ωB97M-V/SMD//B3LYP-D4 run on the intermediate in the aqueous cleavage of the Si-O bond of SiF-O at a corner of the cube Si8O12, whose other corners bear H (a cluster model of SiO2) by water, 3 further explicit waters, in pure water, associative path; at this point: adduct finished: Wiberg bond order (WBO) of the silicon–oxygen bond to the leaving group = 0.61, IAO net charge q(Si) of the central atom = 1.95 e, IAO charge on the leaving O = -1.01 e
ωB97M-V/SMD//B3LYP-D4 run on third transition state in the aqueous cleavage of the Si-O bond of Si(OH)3-OH by water (helped by HF), 3 further explicit waters, etchant at 1 mol/L, associative path; at this point: H transfer finished: Wiberg bond order (WBO) of the silicon–oxygen bond to the leaving group = 0.49, IAO net charge q(Si) of the central atom = 1.88 e, IAO charge on the leaving O = -0.80 e
ωB97M-V/SMD//B3LYP-D4 run on the second transition state in the aqueous cleavage of the Si-O bond of Si(OSiH3)3-OSiH3 (a cluster model of SiO2) by HF2⁻ with NH4⁺, 3 further explicit waters, etchant at 1 mol/L, its parts already together, associative path; at this point: Si-O breaks and 2 H transfers finished: Wiberg bond order (WBO) of the silicon–oxygen bond to the leaving group = 0.39, IAO net charge q(Si) of the central atom = 1.90 e, IAO charge on the leaving O = -0.91 e
ωB97M-V/SMD//B3LYP-D4 run on second transition state in the aqueous cleavage of the Si-O bond of SiF3-OSi(OH)3 (a cluster model of SiO2) by water (helped by F⁻), 3 further explicit waters, etchant at 1 mol/L, associative path; at this point: Si-O forms finished: Wiberg bond order (WBO) of the silicon–oxygen bond to the leaving group = 0.66, IAO net charge q(Si) of the central atom = 2.01 e, IAO charge on the leaving O = -1.03 e, bond order (Wiberg) of the nascent Si–O bond = 0.04